Crystal; Method; Remark; Adsorption energy from the free atom (negative if bound) [eV]
a single Mn adatom on Ta(110) under 1.5% of biaxial tension; RPBE; the same calculation in r2SCAN+rVV10 missed its lab check on metal adatoms; -3.022
one Co atom adsorbed on two Re monolayers grown pseudomorphically on Ru(0001); DFT-PBEsol; "the same calculation in r2SCAN+rVV10 missed its lab check on metal adatoms; the added element's arrangement is assumed"; -4.908
isolated Co adatom on Cu(100) with 25% Ta in the top layer; r2SCAN+rVV10; "this method missed its lab check on metal adatoms; the adatom is metastable, as it's lower once it enters or rearranges the surface; the adatom is partly embedded, or the surface buckles under it; the added element's arrangement is assumed"; -4.703
a single Cu adatom on Al(111) with Zn in a quarter of its top layer; r2SCAN+rVV10; "this method missed its lab check on metal adatoms; the added element's arrangement is assumed"; -3.102
single Cl atom adsorbed on Hf(0001); RPBE; "not checked against measurements; the program warned about an electronic state; the slab's magnetism may be an artefact"; -4.612
a single Mo adatom on Au(111) under 1.5% of biaxial compression; r2SCAN+rVV10; "this method missed its lab check on metal adatoms; the adatom is metastable, as it's lower once it enters or rearranges the surface"; -2.474